Calculated properties

r2SCAN meta-GGA gives Ca3Nb4O12F2 (R-3m) a density of 4.23 g/cm³, an energy above competing phases of 39 meV/atom and a cohesive energy of 6.48 eV/atom.